First-principles data

Calculations on fct PtCo with GGA-PBE yield a formation energy per atom of -0.09 eV per atom. With r²SCAN+U+rVV10, we obtain for NiClF (P3m1) a formation energy per atom of -1.53 eV per atom. Calculations on cubic PtHgCs2F6 (Fm-3m) with r²SCAN yield a volume per atom of 21.7 A^3/atom. Calculations on tetragonal AlLaSiH (I4_1md) with r²SCAN yield a D_calc of 4.65 g/cc, an energy relative to competing phases of 37 meV/atom, a cohesive energy per atom of 4.21 eV per atom and a DOS(E_F) of 0.45 per eV per atom.